DFT results

low-density non-crystalline InGaZnO4 (mass density 4.75 g/cm³), O atom (bonded to 2 In and 1 Zn; 3.73 Å from the defect) at interstitial H (charge -1; as a hydroxyl; nearest metals Zn at 2.4 Å, In at 2.5 Å, Zn at 2.5 Å, Zn at 2.9 Å and Ga at 3.1 Å) / r2SCAN meta-GGA (remark: such values missed their lab check; a learned potential made the glass; metals trap two of the electrons, and in HSE06 such forms are almost never as stable as charge +1) / ¹⁷O quadrupole coupling C_Q (eQV_zz/h): 4.55 MHz / EFG tensor asymmetry: 0.49